Computed values

According to a mean-field microkinetic model on r2SCAN+rVV10//rev-vdW-DF2 (worse than guessing on published processes), ABC-type thermal ALD of CoSi2 (A = Co(acac)2, B = SiHCl3, C = H2) on the Co,Si-terminated CoSi2(110) surface (doses: 10 Pa for 2 s then 100 Pa for 10 s then 100 Pa for 10 s, with 5 s purges, acac: acetylacetonate) (remark: this model missed its lab check; the model has no sink for the precursor's carbon, so any that stays limits growth; some by-products' volatility is assumed; the precursor may be bound too weakly, as this method favours another spin; saturation is unsure, as dense layers rebuild the surface; etching, with solid SiO2 favoured; that may be false, as this functional puts deposition too far uphill; etching may be this functional's error) has a net Co growth per cycle (400 °C) of -0.94 atoms/nm² and a net Si growth per cycle (400 °C) of -1.9 atoms/nm².